At the PBEsol level, zincblende CdS (under an applied pressure of 2 GPa) shows a calculated band gap of 1.03 eV. In the lab, CdS (sphalerite, F-43m) at ambient pressure shows a band gap of 2.42 eV (298 K). At the SevenNet-l3i5 (machine-learned potential) level, BaSrRu2O6 (space group Amm2, No. 38) (-0.5% isotropic strain within the (010) plane) shows an energy relative to the unstrained cell of 0.582 meV/atom and a mean in-plane stress, positive in tension of -1.437 GPa. According to PBEsol, GeHfO4 (space group Cmmm, No. 65) has a bulk modulus of 228 GPa. As measured, GeHfO4 (I41/a) has a bulk modulus of 242 GPa. At the PBE level, an atomically thin sheet of FeSe (remark: doubtful) shows a lattice constant a of 3.682 Å, a mean distance to the nearest neighbour of 2.311 Å, a height between the outermost atoms of 2.795 Å, a shortest distance from Se to its first shell of neighbours of 2.311 Å and a longest distance from Se to its first shell of neighbours of 2.311 Å.